Simulation summary

According to r²SCAN, La2GeS5 (space group P21/c) (remark: without LO-TO splitting) has a highest phonon wavenumber at q = 0 (without LO–TO splitting) of 431 cm-1.